Computed values

r²SCAN with semicore states predicts that an O atom (bonded to 2 Ga and 1 Zn at 1.81 to 2.25 Å) in low-density a-InGaZnO$_{4}$ (ρ = 5.24 g/cm³) (quenched structure 2, no defects) (remark: such values missed their lab check; a learned potential made the glass) has a ¹⁷O quadrupole coupling C_Q (eQV_zz/h) of 5.57 MHz.